First-principles data

Y<sub>8</sub>GaSe<sub>4</sub>S<sub>3</sub> [No. 166], I-for-Se substitution (ISe) (site 2 of 2), I doping level: 25% by WC => density of states within about 0.4 eV of the Fermi level 0.372 states/eV per atom
Cr<sub>2</sub>As [No. 129] by PET-OMat-S (machine-learned potential) => formation energy -0.03 eV per atom
Fe2B [I4/mcm], Ni substituting for Fe, 1 in 16 by r²SCAN => density of states within about 0.4 eV of the Fermi level 0.459 states/eV per atom, spin polarisation near the Fermi level -41.28 %, net spin moment of the cell 34.77 μB, largest spin moment on one atom 2.584 μB
SrAu2Ga2Sn [P-3m1] by r²SCAN => lattice constant a 4.494 Å, lattice constant c 7.767 Å, density 9.043 g/cm³, mean distance to the nearest neighbour 2.796 Å, shortest distance between two atoms 2.604 Å
Rh<sub>2</sub>CoSe<sub>6</sub> (110) [No. 12], 7.2 Å thick by r²SCAN => density of states within about 0.2 eV of the Fermi level 0.634 states/eV per atom
SC16 GaAs [Pa-3], Sc substituting for Ga, 1 in 16 by PET-MAD-S 1.6 (machine-learned potential) => substitution energy -1.20 eV
Mg4RhPd2Ag [R-3m], neutral Pd vacancy, 32-atom cell by sX-LDA => density of states within about 0.4 eV of the Fermi level 0.343 states/eV per atom
CoNi (10-11) [No. 164], 6.2 Å thick by PET-OMat-S (machine-learned potential) => surface energy 2.63 J/m²
PtNi5Al6 [Pmmm], neutral O interstitial, 24-atom cell by GGA-PBEsol => density of states within about 0.4 eV of the Fermi level 0.371 states/eV per atom
ordered Rb<sub>0.5</sub>K<sub>0.5</sub>Au [No. 38] by PET-MAD-S 1.6 (machine-learned potential) (remark: without LO-TO splitting) => highest zone-center phonon frequency 113 cm⁻¹
Mg2Y4MnCrB2 [I4/mmm] by HSE => theoretical band gap 0.00 eV
Ta<sub>2</sub>PtAl<sub>3</sub> (10-10) [No. 194], 13.4 Å thick by SOGGA => work function 4.06 eV
LaBi<sub>2</sub>AlO<sub>6</sub> [No. 146] by HSE => theoretical widest gap near the Fermi level 3.954 eV, theoretical gap between filled and empty levels 3.954 eV
Pd8AgZn2 [C2/m] by r2SCAN+SOC => density of states within about 0.4 eV of the Fermi level 0.733 states/eV per atom
Hg<sub>3</sub>Zn<sub>3</sub>S<sub>4</sub>Se<sub>2</sub> [No. 25] by HISS => theoretical widest gap near the Fermi level 1.299 eV, theoretical gap between filled and empty levels 1.299 eV
ordered Sn<sub>0.5</sub>Ge<sub>0.25</sub>Si<sub>0.25</sub> [No. 164], neutral Ge-on-Sn antisite defect (GeSn) (next to 1 Ge and 3 Sn), 32-atom supercell, referenced to the pure elements by GGA-PBEsol => formation energy -0.20 eV
ZrTi<sub>2</sub>SiO<sub>8</sub> (100) [No. 65], 9.5 Å thick by HSE => ionization potential 7.87 eV
PuOs<sub>2</sub>Si<sub>2</sub> (100) [No. 139], 8.2 Å thick by GGA-PBEsol => work function 4.45 eV
Rh<sub>2</sub>PtNi [No. 123], Ir-for-Pt substitution (IrPt), sublattice concentration 1/8 by MACE-MPA-0 (machine-learned potential) => substitution energy 0.12 eV
Pb<sub>3</sub>Sn<sub>2</sub>S<sub>3</sub>Se<sub>2</sub> (110) [No. 107], 8.9 Å thick by r²SCAN => surface energy 0.24 J/m²
Ga2 Mn1 O8 W1 [Cmmm], neutral O vacancy (next to 2 Ga and 1 W), supercell of 24 atoms by HSE (remark: doubtful: the run may have ended in a false, metastable or unconverged electronic or spin state) => theoretical widest gap near the Fermi level 2.291 eV, theoretical gap between filled and empty levels 2.291 eV, net spin moment of the cell 4 μB, largest spin moment on one atom 1.941 μB
Sr<sub>8</sub>MgIn<sub>2</sub> [No. 71] by HSE => density of states within about 0.4 eV of the Fermi level 0.664 states/eV per atom
FePt4Pd [P4/mmm], (110) surface, 7.7 Å film by HISS => work function 5.25 eV
NbIr<sub>8</sub> (100) [No. 139], 8.2 Å thick by r²SCAN => mean distance to the nearest neighbour 2.619 Å, distance between the film's outermost nuclei 6.649 Å, shortest distance between two atoms 2.582 Å